{"formula": "the reaction Rh(MeCp)(chd)* + O* → Rh(chd)* + cyclo[C(CH3)(O)CHCHCHCH]* on Rh(111)", "case": "chd: 1,3-cyclohexadiene", "xc": "RPBE//rev-vdW-DF2", "remark": "this method puts whole depositions too far uphill", "ΔE_rxn (species adsorbed separately) [eV]": -0.84}
{"formula": "amorphous HfO2 with 6.7 OH per 100 Å² of surface", "case": "reaction MoO2Cl2 → MoO2Cl* + Cl* at a full inhibitor layer of acetylacetone (enol) (bound by Hacac + OH* → C5H7O2* + H2O; 3.3 per nm²), less one molecule per cell,, 1.19 nm² surface unit cell", "xc": "r²SCAN+rVV10", "remark": "not checked against measurements; one patch of a glass that a learned potential made", "reaction energy to the adsorbed products, relative to the separated reactants [eV]": -1.34}
{"formula": "NiSi(010) (bare, space group Pnma, shortest axis b)", "case": "reaction aniline → NHPh* + H* (by N-H scission), 1.13 nm² surface unit cell", "xc": "RPBE//r²SCAN+rVV10", "remark": "not checked against measurements; the slab has a lower form", "reaction energy to the adsorbed products, relative to the separated reactants [eV]": 0.46}
{"formula": "*SiH3F → *SiH2F + *H over Mo(110)", "xc": "r²SCAN+rVV10//rev-vdW-DF2", "remark": "not checked against measurements", "ΔE_rxn (species adsorbed separately) [eV]": -0.38}